- α-quartz SiO2, complex of hydrogen in an interstitial position and hydrogen in an interstitial position (H_i–H_i), charge -1, spin 1/2, about C2 symmetry, nucleus: H with 1 H at 1.39 Å and 1 Si at 1.63 Å, part of the defect and with the most spin, mean of 2 alike: DD-PBE0 on HSE06 geometries (remark: this charge is never the stable one) ¹H Fermi contact coupling 681 MHz, ¹H anisotropic hyperfine constant b (A∥ = a + 2b) 7.23 MHz, atomic spin population (Voronoi partitioning) 0.408 electrons
- gaseous W(CO)4⁻, doublet, anion of: tetracarbonyltungsten: ωB97X-D3(BJ) Hirshfeld atomic charge of W -0.04 e, least positive Hirshfeld partial charge among the CO ligands -0.25 e, highest Hirshfeld charge on any carbonyl ligand -0.23 e, Hirshfeld spin density on W 0.56, minimum Hirshfeld spin population on a single CO ligand -0.02, highest Hirshfeld spin density on any one CO ligand 0.24
- non-crystalline In2O3, O atom (bonded to 4 In; 3.28 Å from the defect) at an O vacancy holding one H (charge +1; as H on metal; the missing O was bonded to 3 In; nearest metals In at 2.3 Å, In at 2.7 Å, In at 2.8 Å, In at 2.8 Å and In at 3.6 Å): LAK on r2SCAN geometries (remark: such values missed their lab check; a learned potential made the glass) ¹⁷O quadrupole coupling constant (C_Q) -2.10 MHz
- cleavage of the CoO–I bond in gas-phase CoOI: B2GP-PLYP-D3(BJ)//ωB97X-D3(BJ) (remark: not checked against measurements; spin-contaminated) bond dissociation energy D_0 3.52 eV
- gas-phase dissociation Si(vinyl)Cl2⁻ → Si(vinyl)Cl + Cl⁻: ωB97M-V//ωB97X-D3(BJ) (remark: not checked against measurements) dissociation energy D_0 1.94 eV
- gas-phase reaction ZnHPh → ZnH + Ph: ωB97M-V//PBE0-D3(BJ) (remark: not checked against measurements) bond dissociation enthalpy, ΔH_298 346.9 kJ/mol, ΔG (298 K, 1 bar) 301 kJ/mol, ΔG (500 K, 1 bar) 269 kJ/mol, ΔG (700 K, 1 bar) 238 kJ/mol
- gas-phase dissociative electron attachment e⁻ + SnMe3(CH2tBu) → SnMe2(CH2tBu)⁻ + CH3: PBE0-D3(BJ)//ωB97X-D3(BJ) (remark: not checked against measurements) thermochemical threshold at 0 K 1.30 eV
- amorphous HfO2 surface with an OH density of 6.7 nm⁻², reaction [C2H3O2]* + Hf(OtBu)4 → OtBu* + [C2H3O2]Hf(OtBu)3* (Hf(OtBu)4 = tetrakis(tert-butoxo)hafnium) at a full inhibitor layer of acetic acid (bound by AcOH + OH* → C2H3O2* + H2O; 6.7 per nm²), supercell area 1.19 nm², p_gas = 10 Pa: transition-state theory on r2SCAN+rVV10 (remark: not checked against measurements; crowded by its periodic images; from a constrained structure, not a true saddle; one patch of a glass that a learned potential made; other bonds change too; the product can fall back, so it assumes a further step that takes 1 s; with estimated vibrations) log10 of the net turnover frequency in s⁻¹ at 150 °C, neglecting competing reactions -30.7, log10 of the net turnover frequency in s⁻¹ at 250 °C, neglecting competing reactions -28.9, log10 of the net turnover frequency in s⁻¹ at 350 °C, neglecting competing reactions -27.7
- SiI3 adsorbed on Si-terminated C49-TiSi2(021) (axes a < c < b): RPBE//rev-vdW-DF2 (remark: the same calculation in rev-vdW-DF2 missed its lab check; the surface itself rearranges; an adsorbate has partly split; some starts fell apart, so it may be short-lived) ΔE_f (vs. HI(g), SiH4(g), H2(g)) -1.74 eV
- CH3N(CH)CH3(ads) → CH3N(C)CH3(ads) + H(ads) on the Ru(0001) surface: RPBE//rev-vdW-DF2 activation energy (E_a) relative to the adsorbed reactant state 0.05 eV
- isolated Ge⁰–Pt⁰ atom pair, germanium projectile, platinum target at rest, energies in the laboratory system, classical scattering by the repulsive branch of the lowest state identified: scalar-relativistic r2SCAN (remark: not checked against measurements) nuclear contribution to the stopping cross section at 137 eV 251 eV Å², nuclear contribution to the stopping cross section at 412 eV 498 eV Å², nuclear contribution to the stopping cross section at 1372 eV 940 eV Å², nuclear contribution to the stopping cross section at 4117 eV 1580 eV Å²
- gas-phase dissociation Nb(NtBu)Cl3 → NbCl3 + NtBu: r2SCAN-D4//ωB97X-D3(BJ) (remark: not checked against measurements) bond dissociation energy D_0 5.57 eV
- thiospinel CuIr2S4 (Fd-3m, no. 227), r2SCAN-relaxed structure: HSE06 hybrid DFT ρλ at constant λ 25.6 ×10⁻¹⁶ Ω m²
- low-density a-InGaZnO4 model with ρ = 4.75 g·cm⁻³, O atom (bonded to 1 Ga and 2 Zn; 3.45 Å from the defect) at an O vacancy holding two H (charge +2; as one H on metal and a hydroxyl; the missing O was bonded to 2 In and 1 Ga; nearest metals Ga at 1.7 Å, In at 2.0 Å, In at 2.3 Å, In at 3.6 Å and Zn at 4.6 Å): r2SCAN meta-GGA (remark: not checked against measurements; a learned potential made the glass; without the cell's charged background, about 0.2 eV higher per unit of positive charge; with the core hole its sign may differ) initial-state O 1s core-level binding energy shift relative to the O average in the defect-free film 0.15 eV, initial-state oxygen 1s core-electron binding energy minus that of the same atom without the defect 0.14 eV
- gaseous Zn(NEtMe), name: (ethylmethylamido)zinc: binary-encounter-Bethe (BEB) theory on Hartree-Fock orbitals with an ωB97M-V threshold (remark: not checked against measurements) maximum total ionisation cross section by electron impact 13.5 Å², electron energy E_max at peak ionization cross section 75 eV
- the reaction Si2H6* → SiH3SiH2* + H* on Ir(111) precovered with 7.8 Si per nm², 1.03 nm² cell: r2SCAN+rVV10//rev-vdW-DF2 (remark: not checked against measurements) energy change of the surface reaction, each species adsorbed on its own -1.41 eV
- gas-phase dissociative electron attachment e⁻ + B(vinyl)Cl2 → B(vinyl)Cl + Cl⁻: r2SCAN-D4//ωB97X-D3(BJ) (remark: not checked against measurements) thermochemical threshold at 0 K 1.51 eV
- formation of CCC* and C* from CCCC* on the Ni-terminated (100) facet of δ-phase Ni2Si (axis convention b < a < c): optB88-vdW//rev-vdW-DF2 (remark: the same calculation in rev-vdW-DF2 missed its lab check) activation energy (E_a) relative to the adsorbed reactant state 2.08 eV
- Si(100)-(2×1):Br with one Br on each dimer atom, etch step (*Si)2(*SiBr)SiBr + H(g) → Si-H-Si, with the radical bridging the two atoms whose bond has parted (H• breaking the Si-Si back bond), 1.18 nm² supercell: rev-vdW-DF2//r2SCAN+rVV10 (remark: not checked against measurements) pre-reaction adsorption energy, negative for a bound state -0.08 eV, product energy with respect to the separated reactants -0.95 eV
- clean (0001) facet of α-phase Al2O3, ordered monolayer of the thiol C12H26S (R-SH → RS* + H*, R = dodecyl, H* on a surface anion), grafting density 2.56 molecules/nm², 1 per simulation cell: BEEF-vdW on rev-vdW-DF2 geometries (remark: not checked against measurements) per-molecule reaction energy ΔE_r (from the uncoated surface and gaseous reactant, ΔE_r < 0 favorable) -2.01 eV
- unsupported (211) nanosheet comprising 5 cationic layers of antipolar Pbca-ZrO2, indices based on a 10.1 × 5.3 × 5.1 Å unit cell, +1.5% in-plane biaxial strain, no adsorbates: r2SCAN on r2SCAN+rVV10 geometries (remark: not checked against measurements) E_surf (mean of both faces, relative to the equally strained crystal) 1.31 J/m^2, energy relative to the unstrained bulk monoclinic (P21/c) phase 435.0 meV per cation, energy of the equally strained parent crystal relative to the unstrained bulk monoclinic (P21/c) phase 52.6 meV per cation, absolute difference in E_vac between the top and bottom surfaces 0.00 eV
- Ag_4 on clean Ti-terminated TiN(111), most stable horizontal arrangement: DFT (PBEsol) (remark: the slab's magnetism may be an artefact) r_min(Ag-Ag) within the cluster 2.91 Å, nearest-neighbor distance to a surface Ti atom 2.70 Å, cluster net charge from Bader analysis -2.24 e, total Hirshfeld spin moment of the cluster 0.0 μB, cluster–support adhesion energy, E_adh (gas-phase cluster fixed in the adsorbed geometry as reference, positive for binding) 8.82 eV
- substitutional Mg atom in the top layer of Rh(111): rev-vdW-DF2 (remark: this method missed its lab check on pure metals) E_sub (Mg replacing Rh, solid Mg and Rh as references) -1.44 eV, E_segr from a like site at 4.3 Å depth to this site (negative if exothermic) -0.88 eV
- Cu(111) (clean surface), tris(dimethylamino)silane adsorbed, surface cell area 0.88 nm²: RPBE//r2SCAN+rVV10 (remark: not checked against measurements) molecular adsorption energy, E(surface + molecule) − E(surface) − E(molecule) 1.18 eV
- SiH2I_ads → SiHI_ads + H_ads step on the Ru/Si-terminated surface of CsCl-type RuSi(110): r2SCAN+rVV10//rev-vdW-DF2 (remark: not checked against measurements) energy change of the surface reaction, each species adsorbed on its own 0.27 eV
- the gas-phase dissociation CHFBr → CHF + Br: B2GP-PLYP-D3(BJ)//ωB97X-D3(BJ) (remark: not checked against measurements) bond dissociation energy D_0 2.81 eV
- wurtzite AlN, manganese at the aluminum position (MnAl), q = -1, spin state 2S = 5: PBEsol (partly with r2SCAN force constants) + T-matrix (remark: not checked against measurements; the defect's scattering is probably a little low; a weak resonance can come from the cell's size; leaves out scattering by the defect's spin or reorientation) frequency of resonant phonon scattering 4.7 THz
- polar orthorhombic (Pca21) ZrO2 with Al on 3.12% of the cation sites, Ga on 3.12% of the cation sites and compensating vacancies on 1.56% of the O sites, stress-free, one quasi-random Zr30AlGaO63 cell, lowest unconstrained path found for polarization reversal in 32 formula units: HSE06 on r2SCAN+rVV10 geometries calculated bandgap energy (at the transition state) 5.03 eV
- monoclinic HfO2(010) between TiN(001) electrodes, O atom (bonded to 2 Hf at 1.96 to 1.99 Å and 1 Ti at 2.06 Å; 2.0 Å into the monoclinic HfO2(010) from the electrode's outer plane) in a stack: r2SCAN meta-GGA (remark: one small model of the interface; the stack has a lower, rebuilt form) ground-state Bader charge of O -1.31 e, number of electrons gained by the core-ionized atom in bands within ~1 eV of E_F -0.01
- the gas-phase dissociation MgCl(OEt) → MgCl + OEt: CCSD(T)//ωB97X-D3(BJ) (remark: not checked against measurements; a structure keeps a stray imaginary mode) bond dissociation energy D_0 4.16 eV
- amorphous indium zinc oxide with an atomic In:Zn ratio of 1:5, metal with a share of the trapped electrons at an O vacancy (charge 0): r2SCAN ΔSCF (remark: not checked against measurements; a learned potential made the glass; some sites may ionize in a larger cell) highest Zn 2p core-level shift among 9 Zn sites, relative to the mean Zn 2p binding energy of the defect-free film 0.73 eV, dispersion (1 s.d.) of zinc 2p core-level shifts among the 9 such sites occupied by zinc 0.37 eV
- amorphous InGaZnO_x (In/Ga/Zn molar ratio 1/1/4), In atom (bonded to 5 O; 2.66 Å from the defect) at an O vacancy holding two H (charge +2; as one H on metal and a hydroxyl; the missing O was bonded to 1 In and 3 Zn; nearest metals Zn at 1.9 Å, Zn at 2.0 Å, Zn at 2.4 Å, In at 2.6 Å and Ga at 3.1 Å): HSE06 on r2SCAN geometries (remark: such values missed their lab check, which had only other elements; a learned potential made the glass) QCC C_Q for In-115 164 MHz